DFT results

Q: What does PBEsol give for Ca₁₂BiP₂Sb₃O₃ [Fmm2, #42]?
A: The formation enthalpy is -1.7 eV/atom.

Q: What does optB88-vdW give for ScAg₂ [I4/mmm, #139]?
A: The formation enthalpy is -0.3 eV/atom.

Q: What does optB88-vdW give for 1T-HfS2 [P-3m1] (remark: doubtful: it includes the strain energy of another functional's geometry)?
A: The formation enthalpy is -1.8 eV/atom.

Q: What does MACE-MPA-0 (machine-learned potential) give for IrNiSi₂ [Pmm2, #25]?
A: The formation enthalpy is -0.5 eV/atom.

Q: What does PW91 give for YScInN₃ [Imm2, #44] (remark: doubtful: it includes the strain energy of another functional's geometry)?
A: The formation enthalpy is -1.3 eV/atom.

Task: estimate the PBE result for Ti₄TaNb₂Al₉ [Pmmm, #47] (remark: doubtful: it includes the strain energy of another functional's geometry).
Answer: formation enthalpy -0.3 eV/atom

Task: estimate the optB88-vdW result for HfTiGeSi₃ [C2, #5] (remark: doubtful: it includes the strain energy of another functional's geometry).
Answer: formation enthalpy -0.4 eV/atom

Q: What does MS2 give for LiAgBi₂I₈ [C2/m, #12] (remark: doubtful: it includes the strain energy of another functional's geometry)?
A: The formation enthalpy is -0.6 eV/atom.